Calculated properties

formula & space group & measured & method & result \\
\hline
sodium calcium orthosilicate & P2$_{1}$3, No. 198 & density 2.79 g/cm³ (isometric) & r2SCAN & crystal density 2.89 g/cm^3; energy relative to the most stable decomposition products 65 meV per atom; cohesive energy per atom 5.20 eV per atom \\
BiSbO$_{3}$ & Cc, No. 9 & - & r2SCAN+rVV10 & crystal density 7.58 g/cm^3; energy relative to the most stable decomposition products 36 meV per atom; cohesive energy per atom 4.18 eV per atom \\
NaBeF3 & Cc & - & r2SCAN+rVV10 & crystal density 2.49 g/cm^3; energy relative to the most stable decomposition products 38 meV per atom; cohesive energy per atom 4.85 eV per atom \\
Y$_{2}$Os & I4/mmm, No. 139 & - & r2SCAN & crystal density 7.98 g/cm^3; energy relative to the most stable decomposition products 21 meV per atom; cohesive energy per atom 5.69 eV per atom; total DOS at the Fermi energy 0.36 per eV per atom \\